At the PBEsol level, beta-Sn in I41/amd (at 8 GPa) shows a basal-plane ρλ of 7.493 10⁻¹⁶ Ω m² and a c-axis resistivity scaling figure of merit (ρ0λ) of 8.433 10⁻¹⁶ Ω m².
According to PBEsol, Zr2NbCN2 in P3m1 has a basal-plane ρλ of 8.916 10⁻¹⁶ Ω m², a c-axis resistivity scaling figure of merit (ρ0λ) of 10.79 10⁻¹⁶ Ω m², a Poisson's ratio (Hill) of 0.239, a longitudinal wave velocity of the polycrystalline aggregate of 8.247 km s⁻¹, a speed of sound (shear waves, polycrystal) of 4.832 km s⁻¹ and a θD from elastic constants of 704.9 K.
At the PBEsol level, bcc molybdenum (+1.6% biaxial strain in (001), no Poisson relaxation) shows a basal-plane ρλ of 6.213 10⁻¹⁶ Ω m², a c-axis resistivity scaling figure of merit (ρ0λ) of 6.010 10⁻¹⁶ Ω m², a strain energy of 16.10 meV per atom and an average in-plane stress (σxx + σyy)/2 (tensile > 0) of 9.935 GPa.
At the r2SCAN level, CdSi2 in P-3m1 shows a basal-plane ρλ of 15.90 10⁻¹⁶ Ω m² and a c-axis resistivity scaling figure of merit (ρ0λ) of 14.05 10⁻¹⁶ Ω m².